Formula  Space group  System  Theory  Remark  Result
α-scandium (10-10) surface  -  -  r2SCAN  on (10−10)  H2O dissociation barrier relative to the adsorbed molecule at the r2SCAN level 0.11 eV; DFT-r2SCAN transition-state energy for bond cleavage in H2O -0.976 eV; adsorption energy ΔE_ads of H2O dissociated into neighboring fragments, calculated with r2SCAN -4.22 eV
Ni5Pd7 (001) surface  C2/m, #12  -  r2SCAN  on the second side of (001), O next to Ni and Pd, H to Pd  H2O dissociation barrier relative to the adsorbed molecule at the r2SCAN level 0.84 eV; dissociative adsorption barrier of gas-phase H2O (r2SCAN) 0.30 eV; DFT-r2SCAN transition-state energy for bond cleavage in H2O 0.305 eV
Nb5Sb4 (110) surface  I4/m, #87  -  r2SCAN  on (110), O next to Nb, H to Nb and Sb  H2O dissociation barrier relative to the adsorbed molecule at the r2SCAN level 1.22 eV; dissociative adsorption barrier of gas-phase H2O (r2SCAN) 0.50 eV; DFT-r2SCAN transition-state energy for bond cleavage in H2O 0.502 eV
Ga2Ir3Y (20-21) surface  P6/mmm, #191  -  r2SCAN  on (20−21), O next to Y, H to Ir and Y  H2O dissociation barrier relative to the adsorbed molecule at the r2SCAN level 0.28 eV; adsorption energy ΔE_ads of H2O dissociated into neighboring fragments, calculated with r2SCAN -1.89 eV; DFT-r2SCAN transition-state energy for bond cleavage in H2O -0.88 eV
FePd5  Cmmm  (010) surface  r2SCAN  on (010), nearest to Pd  H2O dissociation barrier relative to the adsorbed molecule at the r2SCAN level 0.97 eV; dissociative adsorption barrier of gas-phase H2O (r2SCAN) 0.59 eV; adsorption energy ΔE_ads of H2O dissociated into neighboring fragments, calculated with r2SCAN 0.07 eV; DFT-r2SCAN transition-state energy for bond cleavage in H2O 0.592 eV
C2HfTa (10-14) surface  R-3m, #166  -  r2SCAN  on (10−14), O next to Hf, H to C and Hf  H2O dissociation barrier relative to the adsorbed molecule at the r2SCAN level 0.37 eV; DFT-r2SCAN transition-state energy for bond cleavage in H2O -0.396 eV
NTi2Zr (100) surface  Cmmm, #65  -  r2SCAN  on (100), O next to Zr, H to Ti and Zr  H2O dissociation barrier relative to the adsorbed molecule at the r2SCAN level 0.18 eV; DFT-r2SCAN transition-state energy for bond cleavage in H2O -0.722 eV
Ba2InRh2 (11-1) surface  C2/c, #15  -  r2SCAN  on (11−1), O next to Ba, H to Ba and Rh  H2O dissociation barrier relative to the adsorbed molecule at the r2SCAN level 0.06 eV; DFT-r2SCAN transition-state energy for bond cleavage in H2O -0.85 eV
Ta4GeB  P4/nbm  (001) surface  r2SCAN  on (001), nearest to Ta  H2O dissociation barrier relative to the adsorbed molecule at the r2SCAN level 0.06 eV; DFT-r2SCAN transition-state energy for bond cleavage in H2O -0.673 eV
Co3Sn4 (20-1) surface  C2/m, #12  -  r2SCAN  on the first side of (20−1), nearest to Co  H2O dissociation barrier relative to the adsorbed molecule at the r2SCAN level 0.85 eV; dissociative adsorption barrier of gas-phase H2O (r2SCAN) 0.34 eV; adsorption energy ΔE_ads of H2O dissociated into neighboring fragments, calculated with r2SCAN -0.66 eV; DFT-r2SCAN transition-state energy for bond cleavage in H2O 0.336 eV
WCoB  Pnma  (210) surface  r2SCAN  on (210), O next to W, H to B, Co and W  H2O dissociation barrier relative to the adsorbed molecule at the r2SCAN level 0.69 eV; DFT-r2SCAN transition-state energy for bond cleavage in H2O -0.369 eV
Ni4Pb3Sn (001) surface  Pmmn, #59  -  r2SCAN  on (001), nearest to Ni  H2O dissociation barrier relative to the adsorbed molecule at the r2SCAN level 0.85 eV; dissociative adsorption barrier of gas-phase H2O (r2SCAN) 0.62 eV; DFT-r2SCAN transition-state energy for bond cleavage in H2O 0.617 eV
Cu2HgSnTe4  I-42m  (001) surface  r2SCAN  on (001), O next to Cu, H to Te  H2O dissociation barrier relative to the adsorbed molecule at the r2SCAN level 1.70 eV; dissociative adsorption barrier of gas-phase H2O (r2SCAN) 1.34 eV; adsorption energy ΔE_ads of H2O dissociated into neighboring fragments, calculated with r2SCAN 1.34 eV; DFT-r2SCAN transition-state energy for bond cleavage in H2O 1.337 eV
D022 hafnium trialuminide (112) surface  -  -  r2SCAN  on (112), O next to Hf, H to Al and Hf  H2O dissociation barrier relative to the adsorbed molecule at the r2SCAN level 0.55 eV; adsorption energy ΔE_ads of H2O dissociated into neighboring fragments, calculated with r2SCAN -1.73 eV; DFT-r2SCAN transition-state energy for bond cleavage in H2O -0.307 eV
Ir2SnV (112) surface  I4/mmm, #139  -  r2SCAN  on (112), O next to V, H to Ir and V  H2O dissociation barrier relative to the adsorbed molecule at the r2SCAN level 0.58 eV; DFT-r2SCAN transition-state energy for bond cleavage in H2O -0.169 eV
N3YZr2 (110) surface  I4/mmm, #139  -  r2SCAN  on (110), O next to Y, H to N and Y  H2O dissociation barrier relative to the adsorbed molecule at the r2SCAN level 0.05 eV; DFT-r2SCAN transition-state energy for bond cleavage in H2O -0.666 eV